Task: estimate the DFT (r2SCAN) result for alpha-SnO (space group P4/nmm) (remark: doubtful: it includes the strain energy of another functional's geometry).
Answer: E − E(Cmce) -150.0 meV atom⁻¹

Task: estimate the non-SCC DFTB (tight binding) result for rutile-type silica.
Answer: E − E(Cmce) 145.2 meV atom⁻¹

Task: estimate the WC result for bismuth-I (remark: doubtful: it includes the strain energy of another functional's geometry).
Answer: E − E(Cmce) -40.70 meV atom⁻¹

Task: estimate the PET-OMat-S (machine-learned potential) result for SnBi (space group P63/mmc).
Answer: E − E(Cmce) 28.81 meV atom⁻¹

Task: estimate the DFT (LDA) result for α-PbO (space group P4/nmm) (remark: doubtful: it includes the strain energy of another functional's geometry).
Answer: E − E(Cmce) -37.76 meV atom⁻¹

Q: What does PET-OMat-S (machine-learned potential) give for gallium-II (space group I-43d)?
A: The E − E(Cmce) is 30.81 meV atom⁻¹.